Computed values

At the DFT-r2SCAN level, a neutral vacancy on the Ca sublattice (V<sub>Ca</sub>) (site 2 of 3) in tetragonal Au1 Ca5 Pd4 (P4/mmm) (40-atom supercell) shows a density of electronic states g(E) within roughly 0.4 eV on either side of the Fermi level of 0.348 states/eV per atom.
According to DFT-HSE06, monoclinic Al2 Fe1 Li1 O6(010) surface (C2/m) (d<sub>slab</sub> = 16.8 Å) (remark: not the ground state) has an average nearest-neighbor distance of 1.855 angstrom, an extent of the slab's atomic coordinates along the surface normal of 15.30 angstrom and a minimum nearest-neighbour distance of 1.757 angstrom.
According to DFT-r2SCAN, tetragonal Co1 Fe1 Mn2(100) surface (I4/mmm) (d<sub>slab</sub> = 6.9 Å) has a magnetic moment per atom of 2.79 μB/atom.
At the HISS level, SnGe3S2Se2 (R3m) shows a calculated largest eigenvalue gap in the neighborhood of the Fermi level of 0.352 eV and a calculated E<sub>gap</sub> (HOMO-LUMO) of 0.352 eV.
At the HSEsol level, monoclinic Au9 Ti1(010) surface (C2/m) (d<sub>slab</sub> = 8.0 Å) (remark: doubtful: it includes the strain energy of another functional's geometry) shows a surface energy per unit area of 1.45 J m⁻².
According to DFT-HSE06, Pt-site Ir (Ir<sub>Pt</sub>) in cubic Al1 Cu1 Pt1 Rh1 (F-43m) (1 of 8 replaced) has a density of electronic states g(E) within roughly 0.4 eV on either side of the Fermi level of 0.294 states/eV per atom.
At the DFT-HSE06 level, tetragonal Ca1 Cs2 I4(100) surface (I4/mmm) (d<sub>slab</sub> = 6.0 Å) shows a calculated energy gap of 4.82 eV.
At the DFT-PBEsol level, the (001) surface of Ag2Cu (P4/nmm) (11.1 Å film) shows a density of electronic states g(E) within roughly 0.2 eV on either side of the Fermi level of 0.286 states/eV per atom.
At the DFT-PBEsol level, monoclinic Cd4 Hg1 S1 Se3 Te1 (Pm) shows a calculated energy gap of 0.00 eV.
According to AM05, Cu substituting for Au (3-fold site) in Sr3Au4Al2 (C2/m) (1 in 12) (remark: doubtful: it includes the strain energy of another functional's geometry) has a substitutional energy of 1.35 eV.
At the DFT-PBEsol level, hexagonal As2 Na3 Sb1 Sr3 (P-62m) shows a V/N of 27.9 Å³/atom.
At the r2SCAN-L level, a neutral vacancy on the Al sublattice (V<sub>Al</sub>) (site 1 of 2) in rhombohedral Al2 Ga1 N5 Sc2 (R3m) (40-atom supercell) (remark: doubtful: the moment doesn't fit the electron count, so bands are partly filled on this k-mesh) shows a total spin moment per cell of 2.606 Bohr magnetons and a maximum local spin moment of 0.364 Bohr magnetons.